gaseous BH(OMe)⁻, anion of: hydrido(methoxo)boron by ωB97M-V//ωB97X-D3(BJ) -> ground state multiplicity M 1
Pd(100) with one Pd atom 3.9 Å below the surface replaced by Ge by r²SCAN+rVV10 on rescaled rev-vdW-DF2 geometries (remark: the same calculation in rev-vdW-DF2 missed its lab check on pure metals) -> E_sub (Ge replacing Pd, solid Ge and Pd as references) -1.79 eV
self-localized holes in the peroxide configuration (q = +2) in an amorphous Ga-Zn-O network with 5 Ga to every 1 Zn, on atoms within a few Å of an O site at the top of the valence band, originally bonded to Ga at 1.90 Å, Ga at 1.90 Å, Zn at 2.07 Å, Ga at 2.29 Å, Fermi level at the conduction band minimum, against the perfect film by DD-PBE0 (remark: a learned potential made the glass; not checked against measurements, and a related check on crystals missed; one site in one model) -> formation energy in charge state +2 5.98 eV
interstitial Cl in amorphous In-Ga-Zn oxide (In:Ga:Zn = 2:2:1), at a site where it rests at charge -1 as a chloride ion, with Cl bonded to In at 2.59 Å, In at 2.74 Å, Fermi level at the conduction band minimum, against ½Cl2 by HISS (remark: a learned potential made the glass; not checked against measurements; one site in one model) -> formation energy in charge state -1 -2.01 eV